Zn at the Σ7 (321)[-111] symmetric tilt grain boundary in bcc Mo, substituting on the most compressed Mo site, one solute atom per 0.93 nm² | r²SCAN (remark: this method missed its lab check) | segregation energy from a substitutional site in bulk Mo (negative if bound): -0.70 eV